Calculated properties

At the RPBE//rev-vdW-DF2 level, BH3 adsorbed on Ru(0001) precovered with 1.3 hfac per nm² (1.59 nm² cell, hfac: hexafluoroacetylacetonate) (remark: the same calculation in rev-vdW-DF2 missed its lab check on clean surfaces; the clean surface's cell may differ in width) shows a change in adsorption energy relative to the clean surface (positive = weaker binding) of -0.03 eV.
At the dielectric-dependent r2SCAN hybrid on r2SCAN geometries level, substitutional Ru on the Si site at the 30° Shockley partial dislocation in cubic Si (Fd-3m) (Burgers vector 1/6⟨112⟩, line along ⟨110⟩, glide plane (111), core structure: glide set, with its core atoms paired along the line, one defect per 15.4 Å of line) (remark: the same calculation in r2SCAN missed its lab check) shows a defect–dislocation binding energy for q = 0, positive for attraction of 0.10 eV.